Calculated properties

DFT-r2SCAN predicts that a Zn atom (bonded to 4 O; to 3 O without the defect; 3.16 Å from the defect) at interstitial H (charge +1; as a hydroxyl; nearest metals Zn at 2.4 Å, Zn at 2.5 Å, Zn at 2.6 Å, Zn at 3.2 Å and Zn at 3.2 Å) in amorphous Ga-Zn oxide (Ga:Zn = 1:2) (remark: such values missed their lab check; a learned potential made the glass) has a zinc-67 quadrupolar coupling C_Q of 31.0 MHz and an asymmetry parameter of the nuclear quadrupole interaction of 0.39.
HSE06 on r²SCAN geometries predicts that a Zn atom (bonded to 4 O; 3.72 Å from the defect) at interstitial H (charge -1; as H on metal; nearest metals Zn at 1.7 Å, Zn at 1.7 Å, Zn at 2.1 Å, Zn at 2.6 Å and In at 3.1 Å) in amorphous In-Zn-O with In:Zn = 1:5 (remark: such values missed their lab check; a learned potential made the glass; usually not the lowest form at this charge) has a zinc-67 quadrupolar coupling C_Q of 24.3 MHz.